DFT-PBEsol run on ZnPbPAs (R3m) finished: heat of formation = 0.04 eV/atom
DFT-r2SCAN run on rhombohedral caesium hexafluoroosmate(V) (R-3m) finished: heat of formation = -2.43 eV/atom
RPA@r²SCAN run on hexagonal Sr-Pd compound SrPd5 (P6/mmm) finished: heat of formation = -0.34 eV/atom
DFT-r2SCAN run on monoclinic LuAs2P (Pm) finished: heat of formation = -0.78 eV/atom
WC run on monoclinic InGa2Al3As4Sb2 (Cm) (remark: doubtful: it includes the strain energy of another functional's geometry) finished: heat of formation = -0.24 eV/atom
PET-OMat-S (machine-learned potential) run on tetragonal La2GaSi2 (lanthanum gallium silicide) (P4/mbm) finished: heat of formation = -0.65 eV/atom
DFT (LDA) run on Nb2NiAl3 (P63/mmc) finished: heat of formation = -0.53 eV/atom
mBEEF run on monoclinic Pd-Au-In compound Pd2AuIn4 (C2/m) (remark: doubtful: it includes the strain energy of another functional's geometry) finished: heat of formation = -0.46 eV/atom
rVV10 run on monoclinic CoAsO4 (C2/m) finished: heat of formation = -1.19 eV/atom
DFT-HSE06 run on orthorhombic Nb-Au compound NbAu (Pmma) finished: heat of formation = -0.09 eV/atom
DFT-HSE06 run on orthorhombic Mo2Ru2CN (Imm2) (remark: doubtful: it includes the strain energy of another functional's geometry) finished: heat of formation = 0.15 eV/atom
optB86b-vdW run on CoPdP (P4/nmm) (remark: doubtful: it includes the strain energy of another functional's geometry) finished: heat of formation = -0.62 eV/atom